DFT results

DFT-r2SCAN gives a P dopant on an O site (site 4 of 4) in SrCaTi2O6 (#26) (sublattice concentration 1/24) a net spin magnetic moment per cell of 1 Bohr magnetons and a highest spin moment of any atom of 0.447 Bohr magnetons.
revTPSS predicts that an Ag dopant on a Zn site (site 6 of 6) in ZnO (#156) (dopant: Ag, 16.7%) has a net spin magnetic moment per cell of 1 Bohr magnetons and a highest spin moment of any atom of 0.476 Bohr magnetons.
DFT-PBEsol predicts that a neutral Cu interstitial defect in Rb3AlF6 (#87) (30-atom supercell) (remark: doubtful: the moment doesn't fit the electron count, so bands are partly filled on this k-mesh) has a net spin magnetic moment per cell of 0.778 Bohr magnetons and a highest spin moment of any atom of 0.222 Bohr magnetons.
DFT-r2SCAN gives a neutral In vacancy (site 2 of 3) in Sc3In3Ga2N8 (Cm) (48-atom cell) (remark: doubtful: the moment doesn't fit the electron count, so bands are partly filled on this k-mesh) a net spin magnetic moment per cell of 2.408 Bohr magnetons and a highest spin moment of any atom of 0.471 Bohr magnetons.
AM05 predicts that a neutral Nb self-interstitial in Mg2Nb2O7 (#2) (44-atom supercell) has a net spin magnetic moment per cell of 1 Bohr magnetons and a highest spin moment of any atom of 0.501 Bohr magnetons.
DFT-r2SCAN predicts that a Nb dopant on a Ti site in Cs2TiP2 (#72) (sublattice concentration 1/6) has a net spin magnetic moment per cell of 1 Bohr magnetons and a highest spin moment of any atom of 0.290 Bohr magnetons.
PBEsol+SOC predicts that an Ir dopant on a Ge site in tetragonal GeO2 (sublattice concentration 1/8) (remark: doubtful: the moment doesn't fit the electron count, so bands are partly filled on this k-mesh) has a net spin magnetic moment per cell of 0.683 Bohr magnetons, a highest spin moment of any atom of 0.414 Bohr magnetons and a maximum absolute site-resolved orbital moment m_orb of 0.227 Bohr magnetons.
DFT-r2SCAN predicts that a neutral N vacancy defect in Ca2NBr (#166) (28-atom supercell) (remark: doubtful: the moment doesn't fit the electron count, so bands are partly filled on this k-mesh) has a net spin magnetic moment per cell of 0.549 Bohr magnetons and a highest spin moment of any atom of 0.018 Bohr magnetons.